Calculated properties

[r2SCAN+rVV10] magnesium-doped Hf0.5Zr0.5O2 in the polar Pca2_1 phase, Mg on 6.25% of cation sites with compensating V_O on 3.12% of O sites, (111) film, -2% biaxial strain, one Hf15Zr15Mg2O62 SQS: average transverse effective charge Z*_T of Mg = 2.28 e, average transverse effective charge Z*_T of Hf = 5.17 e, average transverse effective charge Z*_T of Zr = 5.28 e, average transverse effective charge Z*_T of O = -2.60 e